Simulation summary

| Compound | Case | Functional | Remark | Result |
|---|---|---|---|---|
| H2O adsorbed on Ru(0001) precovered with 3.1 Me-amd per nm² | 1.59 nm² cell, Me-amd: N,N'-dimethylacetamidinate | rev-vdW-DF2 | - | net atoms-in-molecules (AIM) charge of the adsorbate -0.04 e; change in work function due to adsorption -0.02 eV; highest harmonic wavenumber of the adsorbate 3244 cm⁻¹ |
| diffusion of the Ge interstitial or interstitialcy along the Σ5 (001) twist grain boundary in diamond-cubic Si | charge state 0 | HSE | not checked against measurements | migration barrier along [310] 1.67 eV; migration barrier along [1̄30] 1.72 eV; minimum migration barrier over directions, relative to the bulk value 0.98 eV; migration barrier in the easiest direction minus the bulk's, plus the segregation energy -0.76 eV |
| elementary step MoCl₅* → MoCl₄* + Cl* on Cl-covered Mo(321) with 7.2 preadsorbed Cl atoms per nm² | periodic surface cell of 1.11 square nanometres | optB88-vdW//rev-vdW-DF2 | the same calculation in rev-vdW-DF2 missed its lab check on clean surfaces' barriers; the barrier may be too high, as the path starts above the reactants' lowest state; the layer rearranges into a higher form than its reference, and a lower one may exist; no saddle was found on the path; the clean surface's value is doubtful | change in energy of the proposed path's highest point on going from the clean to the covered surface, both measured from the gas 4.65 eV |
| HfO₂/SiO₂ on (001) Si₀.₅Ge₀.₅ coherently strained to silicon | Si atom (bonded to 1 O at 1.65 Å, 2 Ge at 2.39 to 2.42 Å and 1 Si at 2.48 Å; 1.3 Å from the defect's centre; 0.4 Å into the Si0.5Ge0.5 from the Si0.5Ge0.5/SiO2 interface at the channel's upper face) at an O vacancy (charge 0; 0.1 Å into the amorphous SiO2 from the Si0.5Ge0.5/SiO2 interface at the channel's upper face) in a stack | HSE06 ΔSCF | atoms' shifts narrowly missed their lab check; one small model of the interface; the alloy is an ordered stand-in; the frozen core made Si's shifts 12% too large in test molecules | Si 2p core-level shift relative to the same atom in the defect-free structure -0.62 eV |